DFT results

Within GGA-PBE, Ge_{Si} in CaF2-type CoSi₂ (1-in-16 replacement) is found to have an a-axis length of 5.377 Å, a ⟨d⟩ from the doped site to its 4 NNs of 2.359 Å and a per-atom volume change ΔV/V_0 of 0.990 %.
Within HSEsol, In substituting for Cd in zinc-blende CdSe (F-43m) (1 in 16) (remark: doubtful) is found to have a computed maximum bandgap in the neighbourhood of the Fermi energy of 0.860 eV and a net spin magnetic moment per cell of 0.998 Bohr magnetons. Experiment gives undoped CdSe (zincblende, F-43m) a band gap of 1.7 eV (300 K).
Within revPBE, Al₃PAs₂(100) surface (I-4m2) (10.0 Å thick film) is found to have an ionization potential of 5.3 eV.
Within MACE-MPA-0 (machine-learned potential), Cd₂GeSiO₆ (R3) is found to have a Hill shear modulus of 54.63 GPa, a VRH Young's modulus of 146.4 GPa, a c11 of 304.7 GPa, a c12 of 131.1 GPa, a c13 of 73.40 GPa and a c33 of 231.8 GPa.
Within GGA-PBEsol, BaSr₃ (Fm-3m) is found to have a mean atomic volume of 53 Å³/atom.
Within DFT-LDA, Hf₂NbN₃ (Immm) is found to have an electronic density of states near the Fermi level (within about 0.4 eV) of 0.316 states/eV per atom.
Within DFT-LDA, the (001) surface of rock-salt VC (Fm-3m) (18.8 Å film) is found to have a computed band gap of 0.0 eV. As measured, bulk VC (NaCl type, Fm-3m) has a band gap of 0 eV (a metal, no gap).
In(001) surface (I4/mmm) (9.2 Å thick film) was studied in PBE+rVV10L, where its electronic density of states near the Fermi level (within about 0.2 eV) equals 0.543 states/eV per atom.
The (110) surface of rock-salt BaTe (Fm-3m) (12.5 Å film) was studied in PBE+D3, where its ionization potential equals 3.2 eV. Experimentally, BaTe (cubic, Fm-3m) has an ionisation energy of 4.8 eV (298 K, photoelectric threshold).
Within HSE06@PBE, α-NaFeO2-type SrHfN₂(11-20) surface (9.9 Å thick film) is found to have an electron affinity χ of 1.6 eV.
Within DFT-LDA, Zn_{Ga} in InGaAsSb (R3m) (+1.5% biaxial strain in the (0001) plane (indexed on the ordered cell), 25% Zn doping) is found to have an electronic density of states near the Fermi level (within about 0.4 eV) of 0.202 states/eV per atom.
TiAl (P-6m2) was studied in MEAM (force field), where its mean atomic volume equals 17 Å³/atom.
A freestanding sheet of Ga₆Te₄SeS was studied in GGA-PBEsol, where its E_f equals -0.4 eV atom⁻¹.
Within PBE+D3(BJ), W₃MoS₈ (Pmm2) is found to have an a-axis length of 3.153 Å, a length of lattice vector b of 12.12 Å and a lattice constant c of 5.461 Å.
Within GGA-PBE, NiPtGeSi (Pm) is found to have a mean atomic volume of 15 Å³/atom.
α-Ta(110) surface (11.6 Å thick film) was studied in GGA-PBEsol, where its ⟨d_NN⟩ equals 2.780 Å, its film thickness (nucleus to nucleus) equals 9.085 Å and its separation of the closest pair of atoms equals 2.764 Å.
Au(111) surface (7.1 Å thick film) was studied in PBE+D4, where its electron work function equals 5.2 eV. As measured, it has a work function of 5.3 eV (single crystal, (111) face).
Al₄B₄As₅PSb₂ (P1) was studied in SevenNet-0 (machine-learned potential), where its bulk elastic modulus equals 83 GPa.
Within PBE+D3, Cd_{Ga} (site 2 of 2) in In₂Ga₂SSe₃ (P3m1) (1-in-8 replacement) (remark: doubtful: it includes the strain energy of another functional's geometry) is found to have a substitution energy of 0.7 eV.
HfSiO₄(010) surface (Cmmm) (16.4 Å thick film) was studied in SevenNet-0 (machine-learned potential), where its specific surface energy equals 1.2 J/m².
Within SevenNet-l3i5 (machine-learned potential), Be₂Si₂AsP₃ (Pm) is found to have a bulk elastic modulus of 78 GPa.
Neutral Baᵢ in Ba₂GeSi (Amm2) (28 atoms per supercell, pure elements as reference) was studied in GGA-PBE (remark: doubtful: it includes the strain energy of another functional's geometry), where its formation energy E_f equals 3.2 eV.
A freestanding sheet of CuNi₂I₆ (C2/m) (1 monolayer) was studied in HSEsol (remark: not the ground state), where its magnetic moment equals 0.4 μB per atom.
Within PBE+D3(BJ), a freestanding sheet of BiSbSe₃ (R3m) (3 layers thick) is found to have a ⟨d_NN⟩ of 2.863 Å, a thickness between the outermost atoms of 25.86 Å and an average interlayer distance d of 9.461 Å.